Calculated properties

According to r2SCAN on HSE06 geometries, Cd on Al's site in alpha-Al2O3 [R-3c] (charge +1, spin 1, about C3 symmetry, nucleus: O with 4 Al at 1.85 to 2.00 Å, 3.81 Å from the atom with the most spin, mean of 3 alike) has a ¹⁷O CQ of 2.09 MHz and a ∫(ρ↑ − ρ↓) dV over the atom's Voronoi cell of 0.039 electrons.
According to r2SCAN on HSE06 geometries, the Si-Mg pair (Si_Hf–Mg_Hf) in HfO2 [Pca2_1] (charge -1, spin 1/2, about C1 symmetry, nucleus: O with 1 Si at 1.89 Å and 2 Hf at 2.09 to 2.21 Å, 2.19 Å from the atom with the most spin) (remark: this charge is never the stable one; the electron may be partly the host's own) has a ¹⁷O CQ of -3.18 MHz and a ∫(ρ↑ − ρ↓) dV over the atom's Voronoi cell of 0.261 electrons.